Simulation summary

formula	symmetry	system	theory	remark	result
TiO2 in the anatase structure with 1 O vacancy accompanying 2 O-site N per 16 formula units	-	lowest arrangement found, stress-free, space group Pm, the ideal anatase cell's axes a ≤ b	GGA-PBEsol	the same calculation in PBEsol on the r2SCAN+rVV10 structure missed its lab check	electronic contribution to the permittivity along a 6.64; ion-clamped dielectric constant along b 6.64; cc component of the high-frequency dielectric tensor ε_∞ 6.34
CuBe	Pm-3m	(110) top surface, current along [001], single crystal with fully diffuse surfaces	r2SCAN + a Boltzmann size-effect model	not checked against measurements; its bulk resistivity comes from a calculation that missed its lab check	resistivity of a 5 nm wide square wire at 295 K 12.8 μΩ cm; resistivity of a 10 nm wide square wire at 295 K 8.53 μΩ cm; resistivity of a 20 nm wide square wire at 295 K 6.24 μΩ cm
tetragonal (P42/nmc) ZrO2 with Y on 6.25% of the cation sites and compensating vacancies on 1.56% of the O sites, with the dopants filling adjacent cation planes in turn, normal to the polar phase's c axis	-	stress-free, Zr30Y2O63 cell	DFT-LDA	-	mean optical dielectric constant 5.51
reaction Ru(acac)(CO)2* → Ru(CO)2* + acac* on Al-terminated RuAl(100)	-	acac: acetylacetonate	harmonic transition-state theory on r2SCAN+rVV10//rev-vdW-DF2	the same calculation in rev-vdW-DF2 missed its lab check on barriers; an earlier saddle may be higher	decadic logarithm of the forward rate coefficient in s⁻¹ at 200 °C 9.2; decadic logarithm of the forward rate coefficient in s⁻¹ at 300 °C 10.0; decadic logarithm of the forward rate coefficient in s⁻¹ at 400 °C 10.6; log10 of the reverse rate coefficient in s⁻¹ per surface site at 300 °C, for unit coverages of the reacting species 10.7
GaCl3 adsorbed on the hydroxylated anatase TiO2 (001) surface (4.7 terminal OH nm⁻²)	-	coverage 0.78 per nm², intact	HSE06-D3//r2SCAN+rVV10	not checked against measurements; the real surface's reconstruction is left out; counts from the monomer, though the vapour can be largely dimers	binding energy to the surface (negative if bound) -1.89 eV
N monovacancy near the interface of h-BN-capped monolayer WSe2	-	1.9 Å into the h-BN from interface 1, total charge +2, reaction: H in the N vacancy → the vacancy + H on a nearby anion	r2SCAN+rVV10 + transition-state theory with a kT/h prefactor	one path at one site in one model; not checked against measurements	log10(k_f/s⁻¹) with zero-point energy correction at 125 °C -5.9; log10(k_f/s⁻¹) with zero-point energy correction at 400 °C 2.0; log10 of the ZPE-corrected reverse rate constant in s⁻¹ at 125 °C -0.7; log10 of the ZPE-corrected reverse rate constant in s⁻¹ at 400 °C 5.1
gas-phase ligand exchange Ni(acac)2 + BH3 → NiH(acac) + BH2OC(CH3)(CHC(CH3)(O))	-	acac: acetylacetonate	transition-state theory with Eckart tunneling on PBE0-D3(BJ)//ωB97X-D3(BJ)	not checked against measurements; a ground state's spin is unsure	log10 rate constant (cm3 molecule-1 s-1, 100 °C, high-P limit) -17.6; log10 rate constant (cm3 molecule-1 s-1, 200 °C, high-P limit) -16.8; log10 rate constant (cm3 molecule-1 s-1, 300 °C, high-P limit) -16.2; log10 rate constant (cm3 molecule-1 s-1, 400 °C, high-P limit) -15.8
one Au atom on free-standing monolayer 1T-SnS2 with one S vacancy in the upper face	-	where it lands from above	r2SCAN+rVV10	-	Bader effective charge of Au, positive for electron loss -0.40 e; nearest-neighbour Au–Sn distance 2.74 angstrom